DFT results

Task: estimate the RPBE at r2SCAN's lattice result for interstitial O in β-Ga2O3 (C2/m) (charge +1, at a 3-fold site of O, C1 symmetry).
Answer: oxygen–oxygen bond distance in the defect centre 1.353 Å